[SevenNet-l3i5+D3(BJ) (machine-learned potential)] Hf2ZrSnS8 [C2/m, #12]: total energy with respect to the P2-ordered phase = -0.017 meV/atom